Mo4S3Se3Te2 in Cm, neutral Mo vacancy (site 1 of 4), 24-atom cell by rev-vdW-DF2 (remark: doubtful: it relaxed to a cell whose proportions differ from the given one's by over 8%) => computed E_gap (HOMO-LUMO) 0.048 eV